First-principles data

monoclinic CuMnSe₃Sr (space group P2₁/m)
functional: r2SCAN
remark: has imaginary modes
min. phonon freq. (imag. as negative): -46 1/cm
highest lattice vibrational frequency: 226 1/cm

In2AlF6 (space group C2/m)
functional: r2SCAN
remark: has imaginary modes
min. phonon freq. (imag. as negative): -41 1/cm

monoclinic Mo₂O₁₂Y₅ (space group C2)
functional: r2SCAN+U
remark: has imaginary modes
min. phonon freq. (imag. as negative): -237 1/cm
highest lattice vibrational frequency: 797 1/cm
ωLO,max at Γ: 796 1/cm

monoclinic Ba₆O₅Pt (space group C2/m)
functional: r2SCAN
remark: has imaginary modes
min. phonon freq. (imag. as negative): -22 1/cm
highest lattice vibrational frequency: 397 1/cm
ωLO,max at Γ: 397 1/cm

trigonal MoNb₂O₉Sr₃ (space group P3̄m1)
functional: r2SCAN+U
remark: has imaginary modes
min. phonon freq. (imag. as negative): -132 1/cm

orthorhombic BiMg₂O₆V (space group Cmcm)
functional: r2SCAN
remark: has imaginary modes
min. phonon freq. (imag. as negative): -42 1/cm
highest lattice vibrational frequency: 990 1/cm
ωLO,max at Γ: 983 1/cm

FeSe2F2 (space group Cmmm)
functional: r2SCAN+rVV10
remark: has imaginary modes
min. phonon freq. (imag. as negative): -79 1/cm

monoclinic CaF₅Zn (space group C2/c)
functional: r2SCAN
remark: has imaginary modes
min. phonon freq. (imag. as negative): -38 1/cm

hexagonal H₅InO₇P₂ (space group P6₃mc)
functional: r2SCAN+rVV10
remark: has imaginary modes
min. phonon freq. (imag. as negative): -520 1/cm
highest lattice vibrational frequency: 3399 1/cm
ωLO,max at Γ: 3387 1/cm

monoclinic Bi₂O₇Y₂ (space group Cm)
functional: r2SCAN
remark: has imaginary modes
min. phonon freq. (imag. as negative): -50 1/cm
highest lattice vibrational frequency: 657 1/cm
ωLO,max at Γ: 645 1/cm

Sr3ZnO4 (space group Cmmm)
functional: r2SCAN
remark: has imaginary modes
min. phonon freq. (imag. as negative): -141 1/cm
highest lattice vibrational frequency: 512 1/cm
ωLO,max at Γ: 512 1/cm

SrPd2F8 (space group C2/m)
functional: r2SCAN
remark: has imaginary modes
min. phonon freq. (imag. as negative): -37 1/cm
highest lattice vibrational frequency: 650 1/cm
ωLO,max at Γ: 650 1/cm

trigonal O₁₂Se₂Ta₃Tl (space group P3̄m1)
functional: r2SCAN
remark: has imaginary modes
min. phonon freq. (imag. as negative): -50 1/cm
highest lattice vibrational frequency: 1039 1/cm

Na2Sn(OH)6 (space group R-3)
functional: r2SCAN+rVV10
remark: has imaginary modes
min. phonon freq. (imag. as negative): -70 1/cm
highest lattice vibrational frequency: 3773 1/cm
ωLO,max at Γ: 3773 1/cm

orthorhombic O₇VY₃ (space group C222₁)
functional: r2SCAN
remark: has imaginary modes
min. phonon freq. (imag. as negative): -283 1/cm
highest lattice vibrational frequency: 825 1/cm
ωLO,max at Γ: 825 1/cm

Mg6Bi2PN (space group Fm-3m)
functional: r2SCAN
remark: has imaginary modes
min. phonon freq. (imag. as negative): -48 1/cm
highest lattice vibrational frequency: 525 1/cm
ωLO,max at Γ: 525 1/cm

Cr4Al11 (space group P-1)
functional: r2SCAN
remark: has imaginary modes
min. phonon freq. (imag. as negative): -43 1/cm
highest lattice vibrational frequency: 417 1/cm

monoclinic GaS₄SrY (space group P2₁/m)
functional: r2SCAN
remark: has imaginary modes
min. phonon freq. (imag. as negative): -82 1/cm
highest lattice vibrational frequency: 423 1/cm
ωLO,max at Γ: 423 1/cm

monoclinic ordered Mg₀.₅Zn₀.₅SO₄ (space group P2₁/c)
functional: r2SCAN
remark: has imaginary modes
min. phonon freq. (imag. as negative): -45 1/cm
highest lattice vibrational frequency: 1274 1/cm
ωLO,max at Γ: 1274 1/cm

rhombohedral Ba₂O₁₂Pt₃Ru (space group R3̄m)
functional: r2SCAN
remark: has imaginary modes
min. phonon freq. (imag. as negative): -90 1/cm

orthorhombic aluminum vanadate (AlVO₄) (space group C222₁)
functional: r2SCAN
remark: has imaginary modes
min. phonon freq. (imag. as negative): -22 1/cm
highest lattice vibrational frequency: 1084 1/cm
ωLO,max at Γ: 1084 1/cm

monoclinic La₂O₆PdPt (space group C2/m)
functional: r2SCAN
remark: has imaginary modes
min. phonon freq. (imag. as negative): -44 1/cm
highest lattice vibrational frequency: 669 1/cm
ωLO,max at Γ: 669 1/cm

La4MgCo (space group F-43m)
functional: r2SCAN
remark: has imaginary modes
min. phonon freq. (imag. as negative): -34 1/cm
highest lattice vibrational frequency: 255 1/cm

Zr3SnO8 (space group I-42m)
functional: r2SCAN
remark: has imaginary modes
min. phonon freq. (imag. as negative): -38 1/cm
highest lattice vibrational frequency: 749 1/cm
ωLO,max at Γ: 746 1/cm